DFT-r2SCAN gives Zr6MnTe2 (P-62m) a density of 7.32 g/cm³, an energy above competing phases of -10 meV/atom, a cohesive energy of 5.20 eV/atom and a states at Fermi level of 0.59 per eV per atom.
r2SCAN+rVV10 predicts that HgGa2S2 (Pnnm) has a density of 6.06 g/cm³, an energy above competing phases of 21 meV/atom and a cohesive energy of 3.19 eV/atom.
r2SCAN+rVV10 predicts that Co3Ag3Sb4 (Pm) has a density of 9.17 g/cm³, an energy above competing phases of 72 meV/atom, a cohesive energy of 3.58 eV/atom and a states at Fermi level of 0.43 per eV per atom.
DFT-r2SCAN gives TaCoRu<sub>2</sub> (P4/mmm) a density of 12.90 g/cm³, an energy above competing phases of 131 meV/atom, a cohesive energy of 6.46 eV/atom and a states at Fermi level of 0.83 per eV per atom.